- MnCr2O8 [P-3], two-dimensional (2D) nanosheet, 2-layer stack: DFT-r2SCAN average electron effective mass 2.30 m_0
- USeO5 [P21/m], two-dimensional (2D) nanosheet, 2-layer stack: rVV10 (remark: doubtful) average electron effective mass 9.25 m_0
- SnSeCNF [Pnma]: optPBE-vdW average electron effective mass 0.69 m_0
- Cu2InAlTe4 [I-42m]: HLE17 (remark: doubtful) average electron effective mass 0.12 m_0
- In3GaSe4 [Cm], two-dimensional (2D) nanosheet, 2-layer stack: r²SCAN+D3(BJ) average electron effective mass 0.17 m_0
- RbKCuAs [Ama2]: DFT-PBEsol average electron effective mass 0.27 m_0
- Sc2In2GaN5 [C2/m]: HISS (remark: doubtful) average electron effective mass 0.48 m_0
- MgBeHg6S8 [F-43m]: DFT-PBEsol average electron effective mass 0.06 m_0
- Ca2GeS4 [Fddd]: DFT-PBEsol average electron effective mass 0.56 m_0
- PbCdSn2S4 [C2/m]: DFT (LDA) (remark: doubtful: the gap is so narrow that the bands may be inverted) average electron effective mass 0.25 m_0
- RhBr3 [C2/m], sheet, 2 layers: HISS (remark: doubtful) average electron effective mass 3.89 m_0
- MgLu2TiO6 [P21/c]: DFT-PBEsol average electron effective mass 1.71 m_0